Computed values

Compound  Space group  Case  Theory  Remark  Result
Mo4S3Se2Te3  Pm  +3% biaxial strain in the (001) plane  PBE+D3(BJ)  -  first-shell S bond distance (max.) 2.446 Å; perpendicular strain ε_⊥ along the (001) normal -1.398 %
In2SeS  Pmn2_1, #31  at 2 GPa  PBE  -  first-shell S bond distance (max.) 2.609 Å; change in cell volume -9.732 %
Ge2STe  Cm  at 6 GPa  r2SCAN  -  first-shell S bond distance (max.) 2.531 Å; change in cell volume -12.90 %
BiIr2NbS8  Pmn2_1, #31  -1% biaxial strain in the (001) plane  r2SCAN+D3(BJ)  -  first-shell S bond distance (max.) 2.626 Å; perpendicular strain ε_⊥ along the (001) normal 0.850 %
Mo2VReS8  Pmm2, #25  +1% biaxial strain in the (010) plane  PBE+D3(BJ)  -  first-shell S bond distance (max.) 2.417 Å; perpendicular strain ε_⊥ along the (010) normal -0.192 %
ZrPtS4  P2/m, #10  -3% biaxial strain in the (100) plane  PBE+D3(BJ)  -  first-shell S bond distance (max.) 2.531 Å; perpendicular strain ε_⊥ along the (100) normal 2.439 %
Ni2OSI2  Pmm2, #25  -  rev-vdW-DF2  -  first-shell S bond distance (max.) 2.352 Å
SnPb3S4  Cmmm, #65  at 4 GPa  PBEsol  -  first-shell S bond distance (max.) 2.912 Å; change in cell volume -5.791 %
Mo3SnS8  Imm2, #44  +2.25% biaxial strain in the (010) plane  PBE+D3(BJ)  -  first-shell S bond distance (max.) 2.613 Å; perpendicular strain ε_⊥ along the (010) normal -1.083 %
VSn3S8  P2/m, #10  -1.5% uniaxial strain along [100]  PBE+D3(BJ)  -  first-shell S bond distance (max.) 2.579 Å; mean transverse normal strain 0.516 %
VTa2NbS8  Pmmm, #47  -3% biaxial strain in the (001) plane  PBEsol  -  first-shell S bond distance (max.) 2.461 Å; perpendicular strain ε_⊥ along the (001) normal 0.897 %
Ge2SSe  P2_1/m, #11  -1.6% uniaxial strain along [100]  rev-vdW-DF2  -  first-shell S bond distance (max.) 2.498 Å; mean transverse normal strain 0.444 %
NiPS3  C2/m, #12  +1% uniaxial strain along [100]  PBE+D3(BJ)  -  first-shell S bond distance (max.) 2.047 Å; mean transverse normal strain -0.199 %
Ti3SeS2  Cm, #8  +0.8% uniaxial strain along [100]  PBEsol  -  first-shell S bond distance (max.) 2.522 Å; mean transverse normal strain -0.154 %
V2S5  Cmmm  at 1 GPa  PBE  -  first-shell S bond distance (max.) 2.419 Å; change in cell volume -1.350 %
BiSbS3  Immm, #71  at 2 GPa  r2SCAN+D3(BJ)  -  first-shell S bond distance (max.) 2.826 Å; change in cell volume -4.575 %
Ge8SSe7  Cm, #8  +2.4% biaxial strain in the (001) plane  rev-vdW-DF2  -  first-shell S bond distance (max.) 2.505 Å; perpendicular strain ε_⊥ along the (001) normal -0.963 %
LiFeS2O8  C2/m, #12  at 4 GPa  PBEsol  -  first-shell S bond distance (max.) 1.501 Å; change in cell volume -10.15 %
MoSTe  Cm, #8  +1.5% uniaxial strain along [001]  PBE+D3(BJ)  -  first-shell S bond distance (max.) 2.425 Å; mean transverse normal strain -0.413 %
Sn2SSe  Pmn2_1, #31  -1% uniaxial strain along [001]  rev-vdW-DF2  -  first-shell S bond distance (max.) 2.721 Å; mean transverse normal strain 0.288 %
VSnS4  Cmmm, #65  at 0.5 GPa  PBEsol  -  first-shell S bond distance (max.) 2.876 Å; change in cell volume -0.562 %
Zn7SSe6  Imm2, #44  -  PBEsol  -  first-shell S bond distance (max.) 2.360 Å
WMo3S8  Pmm2, #25  -  PBE+D3(BJ)  -  first-shell S bond distance (max.) 2.406 Å
Mg3HgSTe3  Pmm2  +0.5% uniaxial strain along [100]  PBEsol  -  first-shell S bond distance (max.) 2.638 Å; mean transverse normal strain -0.173 %
Pb2SnS2Se  Imm2, #44  -  PBEsol  -  first-shell S bond distance (max.) 2.967 Å
Zn5S3Se2  Cm  +1% uniaxial strain along [001]  r2SCAN  -  first-shell S bond distance (max.) 2.358 Å; mean transverse normal strain -0.235 %
CrSBr  Pmmn, #59  +1.6% uniaxial strain along [001]  rev-vdW-DF2  -  first-shell S bond distance (max.) 2.392 Å; mean transverse normal strain -0.141 %
Ge2Sb2S5  Cm, #8  +2% biaxial strain in the (001) plane  r2SCAN  -  first-shell S bond distance (max.) 3.224 Å; perpendicular strain ε_⊥ along the (001) normal -1.100 %
VMo3Te2S6  Pm, #6  -0.8% uniaxial strain along [100]  r2SCAN+D3(BJ)  -  first-shell S bond distance (max.) 2.538 Å; mean transverse normal strain 0.272 %
MoW3S6Se2  Cm, #8  +0.8% uniaxial strain along [001]  PBE+D3(BJ)  -  first-shell S bond distance (max.) 2.421 Å; mean transverse normal strain -0.135 %
Pb5SSe4  Immm  +3.6% uniaxial strain along [001]  r2SCAN  -  first-shell S bond distance (max.) 3.065 Å; mean transverse normal strain -1.102 %
Mn2ZnS3  Immm  -  PBEsol  not the ground state  first-shell S bond distance (max.) 2.503 Å